[r2SCAN] trigonal InGaAs2 [P3m1, no. 156] (remark: doubtful: the gap is so narrow that the bands may be crossed or inverted): computed minimum direct energy gap = 0.049 eV; vs experiment: Ga0.5In0.5As (alloy, F-43m): band gap 0.75 eV